Calculated properties

We ran B2GP-PLYP-D3(BJ)//ωB97X-D3(BJ) on the splitting of a free FeF(CO)3 molecule into neutral Fe(CO)3 and F fragments (remark: not checked against measurements; a ground state's spin is unsure; spin-contaminated) and found that its ΔE_diss(0 K) is 3.90 eV.

We ran r²SCAN+rVV10 on initially clean rutile TiO2(110) with 1.7 O atoms per nm² each replaced by 2 Cl atoms (lateral cell area of 1.15 nm²) (remark: a rebuilt layer, which a real surface needn't reach; sensitive to the slab's thickness) and found that its mean QTAIM (Bader) atomic charge of added Cl bonded to 1 Ti is -0.50 e and its mean Cl-Ti bond length for added Cl bonded to 1 Ti is 2.204 Å.

We ran ωB97M-V/SMD//B3LYP-D4 on the second transition state in the aqueous cleavage of the Ga-O bond of [Ga(OH)3-OSi(OH)3]⁻ (a cluster model of a silicate of Ga) by F⁻ (3 further explicit waters, etchant at 1 mol/L, a path on which the metal first binds the new group; at this point: Ga-O breaks) (remark: continuum solvation is poor at so high a charge) and found that its Ga-O Wiberg bond order (bond to the leaving group) is 0.12, its central Ga atomic charge (IAO) is 1.34 e and its q_IAO(leaving O) is -1.04 e.

We ran PBEsol on O at the Σ9 (221)[1-10] symmetric tilt grain boundary in bcc Mo (one solute atom per 0.89 nm²) (remark: only its sign in r2SCAN was checked against measurements) and found that its change in ideal work of separation per segregant atom, Rice-Wang thermodynamic model, segregant at its most favourable site on either fracture surface (negative if embrittling) is -1.13 eV.

When the surface reaction CH3C(CH2)OH_ads → CH3C(CH)OH_ads + H_ads on single-crystal Rh(111) is calculated with r²SCAN+rVV10//rev-vdW-DF2 (remark: not checked against measurements; the slab's lower magnetic state isn't used), the ΔE_r (each adsorbed species calculated separately) is -0.28 eV.

When a 4-atom Ir cluster on α-cristobalite SiO2(101) with 4.9 F per nm² (lowest form found, unreacted with the surface) is calculated with HSE06+D3(BJ)//r²SCAN+rVV10 (remark: the same calculation in r2SCAN+rVV10 missed its lab check; an atom lies within the surface; rests on an intact structure that is metastable against reacting with the surface), the per-atom dissociation energy of the supported cluster into isolated adatoms is 2.55 eV.

When an O atom (bonded to 2 In and 1 Ga; 3.78 Å from the defect) at interstitial H (charge -1; as H on metal; nearest metals In at 1.8 Å, In at 1.9 Å, Zn at 2.2 Å, Zn at 2.9 Å and Zn at 3.2 Å) in amorphous In-Ga-Zn-O (In:Ga:Zn = 1:1:2) is calculated with r²SCAN (remark: not checked against measurements; a learned potential made the glass; usually not the lowest form at this charge; includes a lasting rearrangement of the glass; without the cell's charged background, about 0.2 eV higher per unit of positive charge; with the core hole its sign may differ), the initial-state contribution to the O 1s binding energy shift from the average over O atoms in the defect-free film is -0.01 eV and the initial-state O 1s core-level binding energy shift relative to the same atom in the defect-free structure is -0.16 eV.

We ran r²SCAN+rVV10 on magnesium-doped ZrO2, monoclinic P21/c polymorph, 6.25% cation-site substitution, 3.12% of O sites vacant as compensation (in-plane cell vectors of the polar phase's (001) plane scaled by 0% biaxial strain, own orientation of lowest energy, one special quasi-random Zr30Mg2O62 cell) and found that its mean Z* of Mg is 2.25 e, its mean Z* of Zr is 5.22 e and its mean Z* of O is -2.60 e.

We ran r²SCAN+rVV10 on SiMe3(NMe2) adsorbed on bare Si0.5Ge0.5(100), with buckled dimers (p(2×2)) (associative (non-dissociative) adsorption at 0.82 nm⁻²) (remark: one random arrangement of the alloy) and found that its min. d(N–Si), adsorbate N to surface Si is 1.99 Å, its largest Si-N bond length change, adsorbed minus free molecule is 0.126 Å, its largest C-N bond length change, adsorbed minus free molecule is 0.050 Å and its largest C-H bond length change, adsorbed minus free molecule is -0.013 Å.

We ran LAK on Li2AuIn (F-43m) (DFT-r2SCAN optimised crystal structure) and found that its ρ₀λ product (constant mean free path approximation) is 9.79 ×10⁻¹⁶ Ω m².

We ran ωB97M-V//ωB97X-D3(BJ) on gaseous Ni(OMe)2 (name: dimethoxonickel) and found that its energy change on structural relaxation of the anion after vertical electron attachment is -0.36 eV.

When the reaction O-H* + Hf(OtBu)4 → O-Hf(OtBu)3* + tBuOH (Hf(OtBu)4 = tetrakis(tert-butoxo)hafnium) on amorphous HfO2 surface bearing 6.7 OH groups per nm² (lateral cell area: 2.39 nm²) is calculated with r²SCAN+rVV10 (remark: not checked against measurements; includes a surface proton's move; one patch of a glass that a learned potential made), the ΔE_r for forming the adsorbed products from the non-interacting reactants is -2.23 eV, the reaction energy from the separated reactants to the separated products is -1.41 eV and the desorption energy E_des of the gas-phase product is 0.82 eV.

When the reaction Mg-O + H2O → Mg-OH + H-O of one molecule with one Mg-O bond in glassy CaMgSi2O6 (at one 2.02 Å bond picked for a low transition state and for a low product, with the attacked Mg bonded to 5 O, and the leaving O to 1 Si, 1 Mg and 1 Ca at angles of 88° and 118° to the bond, at the transition state) is calculated with r²SCAN+rVV10 (remark: a learned potential made the glass; other bonds change too; the attacked bond doesn't fully break), the imaginary frequency (rest of the glass fixed) is 186 cm-1, the distance between the attacked Mg and the leaving O is 2.28 Å, the Mg–O distance (attacked atom to the molecule's O) is 2.33 Å, the r(O_mol···H_transferred) is 1.35 Å and the O(leaving)–H(transferred) distance is 1.12 Å.

When the band of the wag of NH2 bonded to Si (mixed with the Si-N stretch of NH2 bonded to Si; 4 modes per cell) on silicon (100)-(2×1) surface with one NH2 group and one hydrogen atom per dimer and the groups lined up on one side of the row (lateral cell size 1.2 nm²) is calculated with r²SCAN+rVV10 (remark: not checked against measurements; this method's intensities are noisy on Si and Ge, and weak ones by twofold or more), the integrated IR absorption intensity per cell, polarised along the surface normal is 210 km/mol.

When a C atom (bonded to 2 H and 2 C) of intact adsorbed Si(nPr)(OMe)3 on pristine Cu(111) (surface coverage 0.67 nm⁻²) is calculated with RPBE ΔSCF on r²SCAN+rVV10 geometries (remark: its lab check passed, but had no case like this), the C 1s core-level binding energy (CLBE, Fermi-level reference, aligned to one measured peak) is 285.00 eV.

We ran ωB97M-V//ωB97X-D3(BJ) on gaseous NbOCl2 (name: dichlorooxoniobium) (remark: a ground state's spin is unsure; spin-contaminated) and found that its energy change on structural relaxation of the anion after vertical electron attachment is -0.26 eV.